Computed values

We ran r2SCAN on YCu4P2 (yttrium copper phosphide) in P4_2/mnm, #136 and found that its ΔHf is -0.6 eV atom⁻¹. We ran r2SCAN+rVV10 on SrYF5 in C2/c and found that its ΔHf is -4.4 eV atom⁻¹.